Computed values

We ran transition-state theory on optB88-vdW//r2SCAN+rVV10 on the reaction MoO2Cl2 → MoO2Cl(H)* + Cl* (addition of the surface's O-H to its oxo ligand, with what it took from the surface in brackets, in which further bonds part too) on aminated monoclinic HfO2(001) surface with 3.8 NH2 and 3.8 OH groups per nm² (all in bridging sites) (at a gas pressure of 10 Pa, in a 1.06 nm² simulation cell) (remark: r2SCAN+rVV10 missed its lab check on sticking probabilities; a lower path may exist; the saddle may be that of another motion; the slab has a lower form; with estimated vibrations) and found that its log10 of the first-order rate constant for reaction of the adsorbed species, in s⁻¹, at 250 °C is 2.6. When the reaction O-[C3H9Si]* + CoCp(CO)2 → O-Co(CO)2* + [C3H9Si]C5H5 (CoCp(CO)2 = dicarbonyl(cyclopentadienyl)cobalt) at a full inhibitor layer of (dimethylamino)trimethylsilane (bound by SiMe3(NMe2) + H* → SiC3H9* + C2H7N; 2.8 per nm²), less one molecule per cell, on a-SiO2 (4.1 OH/nm²) (at a gas pressure of 10 Pa, in a 1.45 nm² simulation cell) is calculated with transition-state theory on rev-vdW-DF2//r2SCAN+rVV10 (remark: not checked against measurements; from a constrained structure, not a true saddle; one patch of a glass that a learned potential made; the slab has a lower form; with estimated vibrations), the log10 of the first-order rate constant for reaction of the adsorbed species, in s⁻¹, at 250 °C is -26.8.